When monoclinic K5Ti3O6F5 in P2_1/m is calculated with a symmetry test for piezoelectricity, the maximum energy harvesting figure of merit e31,f²/ε is 0.0 GPa, the hydrostatic piezoelectric strain constant is 0.0 pC/N, the max. piezoelectric shear coefficient d_shear is 0.0 pC/N and the maximum thickness-shear mode (TSM) coupling k² is 0.0 %.
We ran a symmetry test for piezoelectricity on orthorhombic BiMg2VO6 in Cmcm and found that its maximum energy harvesting figure of merit e31,f²/ε is 0.0 GPa, its hydrostatic piezoelectric strain constant is 0.0 pC/N, its max. piezoelectric shear coefficient d_shear is 0.0 pC/N and its maximum thickness-shear mode (TSM) coupling k² is 0.0 %.
When tetragonal barium metatantalate in P4/mmm is calculated with a symmetry test for piezoelectricity, the maximum energy harvesting figure of merit e31,f²/ε is 0.0 GPa, the hydrostatic piezoelectric strain constant is 0.0 pC/N, the max. piezoelectric shear coefficient d_shear is 0.0 pC/N and the maximum thickness-shear mode (TSM) coupling k² is 0.0 %.
We ran a symmetry test for piezoelectricity on RbLiCl2 in Cmcm and found that its maximum energy harvesting figure of merit e31,f²/ε is 0.0 GPa, its hydrostatic piezoelectric strain constant is 0.0 pC/N, its max. piezoelectric shear coefficient d_shear is 0.0 pC/N and its maximum thickness-shear mode (TSM) coupling k² is 0.0 %.
We ran a symmetry test for piezoelectricity on rhombohedral NaSr2IO6 in R-3 and found that its maximum energy harvesting figure of merit e31,f²/ε is 0.0 GPa, its hydrostatic piezoelectric strain constant is 0.0 pC/N, its max. piezoelectric shear coefficient d_shear is 0.0 pC/N and its maximum thickness-shear mode (TSM) coupling k² is 0.0 %.
When trigonal Pr6O8Se in P-31m is calculated with a symmetry test for piezoelectricity, the maximum energy harvesting figure of merit e31,f²/ε is 0.0 GPa, the hydrostatic piezoelectric strain constant is 0.0 pC/N, the max. piezoelectric shear coefficient d_shear is 0.0 pC/N and the maximum thickness-shear mode (TSM) coupling k² is 0.0 %.
We ran a symmetry test for piezoelectricity on NaLiS in P63/mmc and found that its maximum energy harvesting figure of merit e31,f²/ε is 0.0 GPa, its hydrostatic piezoelectric strain constant is 0.0 pC/N, its max. piezoelectric shear coefficient d_shear is 0.0 pC/N and its maximum thickness-shear mode (TSM) coupling k² is 0.0 %.
We ran a symmetry test for piezoelectricity on α-sodium metavanadate and found that its maximum energy harvesting figure of merit e31,f²/ε is 0.0 GPa, its hydrostatic piezoelectric strain constant is 0.0 pC/N, its max. piezoelectric shear coefficient d_shear is 0.0 pC/N and its maximum thickness-shear mode (TSM) coupling k² is 0.0 %.
When rhombohedral Na5Li3Nb8O24 in R-3 is calculated with a symmetry test for piezoelectricity, the maximum energy harvesting figure of merit e31,f²/ε is 0.0 GPa, the hydrostatic piezoelectric strain constant is 0.0 pC/N, the max. piezoelectric shear coefficient d_shear is 0.0 pC/N and the maximum thickness-shear mode (TSM) coupling k² is 0.0 %.